Q: What does transition-state theory on r2SCAN+rVV10 give for the reaction BuSH → SBu* + H* (by S-H scission; BuSH = butanethiol) on native copper oxide modeled as Cu2O(100) with 5.6 bridging OH nm⁻² (surface cell area 1.43 nm², p = 10 Pa) (remark: this method missed its lab check on sticking probabilities; with estimated vibrations)?
A: The log10 of the frequency factor for reaction of the adsorbed molecule in s⁻¹ at 250 °C is 12.6 and the log10[k(250 °C)/s⁻¹] for the adsorbed precursor state reacting is 7.8.